Task: estimate the rSCAN result for B₂NP(112̄0) surface (space group R3m, no. 160) (slab thickness = 5.8 Å) (remark: doubtful: it includes the strain energy of another functional's geometry).
Answer: γ_surf -0.1 J/m²

Q: What does r2SCAN give for Al₂GaP₃(010) surface (space group Imm2, no. 44) (slab thickness = 11.7 Å) (remark: doubtful: it includes the strain energy of another functional's geometry)?
A: The γ_surf is 1.1 J/m².

Q: What does r2SCAN give for dhcp Pd(0001) surface (space group P6₃/mmc, no. 194) (slab thickness = 15.8 Å) (remark: doubtful: it includes the strain energy of another functional's geometry)?
A: The γ_surf is 1.4 J/m².
When Pd (fcc, Fm-3m) is measured, the mean surface energy is 2.1 J/m².

Task: estimate the PBEsol result for MoTiCS(112̄0) surface (space group P6̄m2, no. 187) (slab thickness = 8.0 Å) (remark: doubtful: it includes the strain energy of another functional's geometry).
Answer: γ_surf 2.1 J/m²